Compound, Case, Theory, Remark, Segregation energy from the seventh atomic layer to the fifth atomic layer (negative if favourable) [eV]
bare InP(001)(2×4) mixed-dimer surface, "neutral S atom on P's site, 2.77 nm² cell", HSE06-D3(BJ)//r2SCAN+rVV10, r2SCAN+rVV10 missed its lab check; includes a rearrangement of the surface, -0.17